compound  case  functional  remark  isotropic part of the ¹³⁹La hyperfine tensor [MHz]  anisotropic ¹³⁹La hyperfine coupling constant b (A∥ = a + 2b) [MHz]
A-type lanthana  complex of zirconium on the lanthanum site and a vacancy on the oxygen sublattice (ZrLa–VO), charge -2, spin 3/2, on the O site with 4 La at a mean 2.39 Å, about C3v symmetry, nucleus: La with 6 O at 2.39 to 2.99 Å, with the most spin, mean of 3 alike  PBEsol on HSE06 geometries  hardly checked against measurements for such a metal; the orbital term is left out, and may be large; the isotropic part lacks core polarization  47.3  5.30